According to harmonic transition-state theory on RPBE//rev-vdW-DF2, the decomposition of surface-bound H2O to surface-bound OH and H on Mo(110) with 3.6 coadsorbed PF3 per nm² (cell cross-section 1.12 nm^2) has a log10(k1/s⁻¹), forward step, T = 200 °C of 11.6, a log10(k1/s⁻¹), forward step, T = 300 °C of 11.9, a log10(k1/s⁻¹), forward step, T = 400 °C of 12.1 and a log10(k_rev/s⁻¹) at 300 °C, per site at unit coverages of 1.0.
According to harmonic transition-state theory on optB88-vdW//rev-vdW-DF2, the H-elimination step cyclo[CCCH2CH2CHCHCH2CH2]* → cyclo[CCCH2CH2CCHCH2CH2]* + H* on an Ir(100) slab (remark: the same calculation in rev-vdW-DF2 missed its lab check on barriers) has a log10(k1/s⁻¹), forward step, T = 200 °C of 11.2, a log10(k1/s⁻¹), forward step, T = 300 °C of 11.6, a log10(k1/s⁻¹), forward step, T = 400 °C of 11.8 and a log10(k_rev/s⁻¹) at 300 °C, per site at unit coverages of 7.0.
According to harmonic transition-state theory on r2SCAN+rVV10//rev-vdW-DF2, the reaction H2O2* → OOH* + H* on Rh(111) precovered with 1.3 hfac per nm² (1.57 nm² cell, hfac: hexafluoroacetylacetonate) (remark: the same calculation in rev-vdW-DF2 missed its lab check on clean surfaces' barriers; an adsorbed state may be short-lived; only an estimate, as no saddle converged; the slab's lower magnetic state isn't used; may be too fast, as any rise to the separated fragments isn't counted; a reactant or product has no intact minimum) has a log10(k1/s⁻¹), forward step, T = 200 °C of 4.5, a log10(k1/s⁻¹), forward step, T = 300 °C of 5.8 and a log10(k1/s⁻¹), forward step, T = 400 °C of 6.7.
According to harmonic transition-state theory on rev-vdW-DF2, the reaction SiH3N(CH3)2* → N(CH3)2* + SiH3* on Si-terminated HfSi(210) (axes b < c < a) (remark: this method missed its lab check on barriers) has a log10(k1/s⁻¹), forward step, T = 200 °C of 7.3, a log10(k1/s⁻¹), forward step, T = 300 °C of 8.3, a log10(k1/s⁻¹), forward step, T = 400 °C of 9.0, a log10(k_rev/s⁻¹) at 300 °C, per site at unit coverages of 7.7 and a log10 of the reactive sticking coefficient at 300 °C of 0.0.
At the harmonic transition-state theory on optB88-vdW//rev-vdW-DF2 level, the reaction Ti(C6H6)2* → Ti(cyclo[CCHCHCHCHCH])(C6H6)* + H* on Si-terminated C54-TiSi2(111) precovered with 5.5 I per nm² (cell cross-section 1.82 nm^2) (remark: the same calculation in rev-vdW-DF2 missed its lab check on clean surfaces' barriers; the barrier may be too low, as DFT didn't follow the whole path; may be too fast, as any rise to the separated fragments isn't counted) shows a log10(k1/s⁻¹), forward step, T = 200 °C of 3.8, a log10(k1/s⁻¹), forward step, T = 300 °C of 5.3 and a log10(k1/s⁻¹), forward step, T = 400 °C of 6.3.
According to harmonic transition-state theory on RPBE//rev-vdW-DF2, the reaction Sc(Me-amd)Cp2* → Sc(cyclo[CCHCHCHCH])(Me-amd)(Cp)* + H* on Al/Sc-terminated Al3Sc(111) precovered with 3.4 C2H5 per nm² (2.03 nm² cell, Me-amd: N,N'-dimethylacetamidinate) (remark: may be too fast, as any rise to the separated fragments isn't counted; the reactant is unbound in this method, so this means little) has a log10(k1/s⁻¹), forward step, T = 200 °C of -7.2, a log10(k1/s⁻¹), forward step, T = 300 °C of -3.5 and a log10(k1/s⁻¹), forward step, T = 400 °C of -0.9.
At the harmonic transition-state theory on r2SCAN+rVV10//rev-vdW-DF2 level, the reaction Co(iPr-amd)2* → Co(iPr-amd)* + iPr-amd* on Si-terminated CoSi2(111) precovered with 5.4 Cl per nm² (1.49 nm² cell, iPr-amd: N,N'-diisopropylacetamidinate) (remark: the same calculation in rev-vdW-DF2 missed its lab check on clean surfaces' barriers; includes a transfer of charge that depends on the cell, and is probably overstated; a lower path may have been missed; may be too fast, as any rise to the separated fragments isn't counted; may be bound too weakly, as this method favours another spin) shows a log10(k1/s⁻¹), forward step, T = 200 °C of -14.5, a log10(k1/s⁻¹), forward step, T = 300 °C of -10.1 and a log10(k1/s⁻¹), forward step, T = 400 °C of -6.9.
At the harmonic transition-state theory on rev-vdW-DF2 level, CH2N* dissociating to HCN* + H* on Al/Cu-terminated η2-CuAl(001) (b < c < a) (remark: this method missed its lab check on barriers) shows a log10(k1/s⁻¹), forward step, T = 200 °C of 1.4, a log10(k1/s⁻¹), forward step, T = 300 °C of 3.4, a log10(k1/s⁻¹), forward step, T = 400 °C of 4.8 and a log10(k_rev/s⁻¹) at 300 °C, per site at unit coverages of 7.4.
According to harmonic transition-state theory on r2SCAN+rVV10//rev-vdW-DF2, the decomposition of CH3CH(CH3)NH2* into CH3CH(CH3)NH* and H* over Ni/Si-terminated NiSi(010) (lattice constants ordered b < a < c) (remark: the same calculation in rev-vdW-DF2 missed its lab check on barriers) has a log10(k1/s⁻¹), forward step, T = 200 °C of 7.2, a log10(k1/s⁻¹), forward step, T = 300 °C of 8.2, a log10(k1/s⁻¹), forward step, T = 400 °C of 8.9, a log10(k_rev/s⁻¹) at 300 °C, per site at unit coverages of 4.0 and a log10 of the reactive sticking coefficient at 300 °C of 0.0.
According to harmonic transition-state theory on optB88-vdW//rev-vdW-DF2, Ru(cyclo[CCHCHCHCHCH])(chd)* dissociation on Ru(10-15) (forming Ru(chd)* + cyclo[CCHCHCHCHCH]*) (chd: 1,3-cyclohexadiene) (remark: the same calculation in rev-vdW-DF2 missed its lab check on barriers; an adsorbate's ring lies on the surface, and has nearly left its metal) has a log10(k1/s⁻¹), forward step, T = 200 °C of -1.3, a log10(k1/s⁻¹), forward step, T = 300 °C of 1.2 and a log10(k1/s⁻¹), forward step, T = 400 °C of 2.9.
According to harmonic transition-state theory on rev-vdW-DF2, the elementary step C2H6* → C2H5* + H* on D0₂₃-type ZrAl3(110) with Al termination (remark: this method missed its lab check on barriers) has a log10(k1/s⁻¹), forward step, T = 200 °C of -1.3, a log10(k1/s⁻¹), forward step, T = 300 °C of 0.9, a log10(k1/s⁻¹), forward step, T = 400 °C of 2.4, a log10(k_rev/s⁻¹) at 300 °C, per site at unit coverages of 2.7 and a log10 of the reactive sticking coefficient at 300 °C of -11.1.
According to harmonic transition-state theory on rev-vdW-DF2, the reaction Ru(C6H6)(chd)* → Ru(C6H6)* + chd* on Al-terminated RuAl(100) precovered with 1.2 chd per nm² (1.61 nm² cell, chd: 1,3-cyclohexadiene) (remark: this method missed its lab check on clean surfaces' barriers; no saddle, and the path may rise further; may be too fast, as any rise to the separated fragments isn't counted) has a log10(k1/s⁻¹), forward step, T = 200 °C of -21.0, a log10(k1/s⁻¹), forward step, T = 300 °C of -15.2, a log10(k1/s⁻¹), forward step, T = 400 °C of -11.1 and a common logarithm of the reaction probability per surface collision from the gas phase at 300 °C, layer blocking not included of -26.0.
At the harmonic transition-state theory on rev-vdW-DF2 level, the reaction Al(acac)Cl2* → AlCl2* + acac* on Al/Cu-terminated θ-CuAl2(101) (acac: acetylacetonate) (remark: this method missed its lab check on barriers; DFT didn't follow the whole path) shows a log10(k1/s⁻¹), forward step, T = 200 °C of 10.6, a log10(k1/s⁻¹), forward step, T = 300 °C of 11.4, a log10(k1/s⁻¹), forward step, T = 400 °C of 11.9, a log10(k_rev/s⁻¹) at 300 °C, per site at unit coverages of 12.1 and a log10 of the reactive sticking coefficient at 300 °C of 0.0.
According to harmonic transition-state theory on RPBE//rev-vdW-DF2, the reaction Al(CH2CHCH2)I2* → AlI2* + CH2CHCH2* on Al-terminated NiAl(100) has a log10(k1/s⁻¹), forward step, T = 200 °C of 9.1, a log10(k1/s⁻¹), forward step, T = 300 °C of 9.7, a log10(k1/s⁻¹), forward step, T = 400 °C of 10.1 and a log10 of the reactive sticking coefficient at 300 °C of 0.0.